{"formula": "Ge2SiN4", "sg": "Fd-3m", "xc": "PET-OMat-S (machine-learned potential)", "directionally averaged lattice thermal conductivity κL at 300 K [W/mK]": 41.38, "mean phonon thermal conductivity κph at 300 K, excluding phonon-isotope scattering [W/mK]": 44.21}
{"formula": "Pd5In", "sg": "P2/m", "xc": "OFR2", "V/N [Å^3/atom]": 15.3}
{"formula": "In2GaAl2Sb5", "sg": "I-4m2", "xc": "PET-MAD-S 1.6 (machine-learned potential)", "remark": "without LO-TO splitting", "highest Γ-point phonon frequency [cm⁻¹]": 322}
{"formula": "AuGaTe2", "sg": "I-42d", "case": "uniaxially strained by +1.2% along [110]", "xc": "r²SCAN", "strain energy [meV atom⁻¹]": 0.815, "uniaxial stress σ (positive in tension) [GPa]": 0.717}
{"formula": "ReIr5", "sg": "Cmmm", "case": "under biaxial strain of -1.5% in the (001) plane", "xc": "GGA-PBEsol", "V/N [Å^3/atom]": 13.9}
{"formula": "La2PdSi", "sg": "Amm2", "xc": "SevenNet-0 (machine-learned potential)", "E_f [eV per atom]": -0.79}
{"formula": "CsRb2KH4", "sg": "P4/mmm", "xc": "r²SCAN", "V/N [Å^3/atom]": 27.7}
{"formula": "CaAlNbIr2", "sg": "I-4m2", "xc": "r²SCAN", "ρph(300 K) in the ab plane [μΩ·cm]": 54.84, "phonon-limited resistivity along the c axis at 300 K [μΩ·cm]": 45.60, "λ": 0.532, "electron mean free path (EMFP) at 300 K [nm]": 3.240}